Q: What does OFR2 give for Z-phase NbCrN (-2% uniaxial strain along [001])?
A: The electronic density of states near the Fermi level (within about 0.2 eV) is 0.387 states/eV per atom, the strain energy per atom is 7.319 meV/atom and the uniaxial normal stress (compression negative) is -10.48 GPa.

Q: What does PBEsol give for Be3CdZn2S6 in P3m1?
A: The effective mass of electrons is 0.35 m_e.

Q: What does LDA give for chalcopyrite CuInSe2?
A: The E_form is -0.4 eV atom⁻¹.
Measurements on it find a formation enthalpy of -200 kJ/mol.

Task: estimate the PBEsol result for Sc2AsN in P4/mmm.
Answer: bulk modulus 123 GPa

Q: What does PBEsol+D3(BJ) give for AuNCO in Cmcm?
A: The lowest Γ-point phonon frequency excluding acoustic modes (imaginary reported as negative) is 41.32 cm^-1.

Q: What does r²SCAN give for Zr2NiAs4 in P-4m2?
A: The atomic volume is 18 Å^3/atom.

Q: What does PBEsol give for ordered SnS1.75Se0.25 in R3m (at 4.5 GPa)?
A: The atomic volume is 21 Å^3/atom.

Task: estimate the r²SCAN result for ordered ScNbSn0.75Ge0.25 in I4mm.
Answer: electronic density of states near the Fermi level (within about 0.4 eV) 0.752 states/eV per atom and highest phonon frequency at q = 0 for the cell used in the calculation 248.5 cm^-1

Task: estimate the HSE06 result for CuInSi2O6 in R32 (remark: doubtful).
Answer: theoretical bandgap 1.5 eV

Q: What does HSE06+BSE give for TaPO5 in P4/nmm (at 20 GPa)?
A: The ground-state direct-exciton binding energy is 1.014 eV, the first bright exciton energy E_X is 5.013 eV and the RI at 589 nm (incl. excitons) is 2.114.

Task: estimate the vdW-DF-C09 result for Ti4Mn in I4/m (on the lattice of Ti4Mo).
Answer: theoretical bandgap 0.0 eV

Task: estimate the TM result for BaAuZnIn in R3m.
Answer: electronic density of states near the Fermi level (within about 0.2 eV) 0.782 states/eV per atom and average electron speed at the Fermi level 3.849 10⁵ m/s

Q: What does PBEsol give for BaZnAuGa2 in Imm2 (on the lattice of BaMgAuGa2)?
A: The electronic density of states near the Fermi level (within about 0.2 eV) is 0.493 states/eV per atom, the isotropically averaged Drude plasma energy is 4.667 eV and the directionally averaged resistivity–mean free path product is 15.22 10⁻¹⁶ Ω m².

Q: What does r2SCAN+D3(BJ)-ATM+SOC give for ordered FrCs1.5Rb0.5H3 in Cm?
A: The theoretical bandgap is 2.5 eV.

Q: What does PET-MAD-S 1.6 (machine-learned potential) give for Nb4Ru in I4/m?
A: The atomic volume is 17 Å^3/atom.

Q: What does PBEsol give for ordered Sr0.25Ca0.75Te0.5S0.5 in Cmmm (-1.5% biaxial strain in the (001) plane)?
A: The strain energy per atom is 3.823 meV/atom and the average in-plane stress (σ_xx + σ_yy)/2 (tensile > 0) is -1.486 GPa.

Q: What does HSE06+D3 give for CO2 in P4_2/mnm?
A: The theoretical bandgap is 8.3 eV.

Task: estimate the revPBE0 result for Ba2SeTe in P4/mmm.
Answer: theoretical bandgap 3.3 eV

Task: estimate the r²SCAN result for Na2Pd3 in Immm.
Answer: Θ_D (elastic) 194.6 K

Task: estimate the PBEsol result for Ag2ZnSe4 in I4_1/a (on the lattice of Ag2CdSe4).
Answer: electronic density of states near the Fermi level (within about 0.4 eV) 0.379 states/eV per atom

Q: What does SevenNet-0 (machine-learned potential) give for TiNb5C3 in P31m (remark: doubtful: the cell is unstable against strain in DFT)?
A: The isotropic shear modulus μ (Hill approximation) is 63.72 GPa, the isotropic Young's modulus in the Voigt–Reuss–Hill (VRH) scheme is 172.7 GPa, the Poisson's ratio (Hill) is 0.355, the polycrystalline P-wave velocity is 6.296 km/s, the isotropic aggregate V_S is 2.986 km/s and the Θ_D (elastic) is 413.4 K.

Task: estimate the PBEsol result for CaP in C2/m.
Answer: electronic density of states near the Fermi level (within about 0.2 eV) 0.155 states/eV per atom and average electron speed at the Fermi level 3.832 10⁵ m/s

Task: estimate the PBEsol result for Li2ThSnSe4 in P2/m (-3% biaxial strain in the (001) plane) (remark: doubtful).
Answer: one-third of the trace of the high-frequency dielectric tensor 9.978 and static refractive index n(0) averaged over directions 3.159

Q: What does PBEsol give for AgCd2BO4 in I-42m?
A: The bulk modulus is 136 GPa.

Task: estimate the PBEsol result for HfAl2 in P6/mmm.
Answer: Θ_D (elastic) 385.9 K

Task: estimate the HSE06 result for Hf5Se in C2/m.
Answer: electronic density of states near the Fermi level (within about 0.2 eV) 0.737 states/eV per atom

Task: estimate the AM05 result for LiTiRhPb in F-43m (+1% uniaxial strain along [001]).
Answer: static dielectric constant κ 36

Task: estimate the HSE06 result for ordered SrSe0.8Te0.2 in I4/m (remark: without LO-TO splitting).
Answer: maximum zone-center phonon frequency (no LO-TO splitting) 166 cm^-1

Task: estimate the HSE06 result for Zr5Zn in P-62m.
Answer: lowest Γ-point phonon frequency excluding acoustic modes (imaginary reported as negative) 57.42 cm^-1

Task: estimate the OFR2 result for ScPdGa in Cmcm (remark: doubtful: it includes the strain energy of another functional's geometry).
Answer: E_form -0.8 eV atom⁻¹

Task: estimate the WC result for SnN3Cl in P2_1/m.
Answer: m_h* (harmonic average over directions) 0.608 m_e

Task: estimate the r²SCAN result for BaMg2Cu2 in I4/mmm (+1.5% uniaxial strain along [001]).
Answer: atomic volume 24 Å^3/atom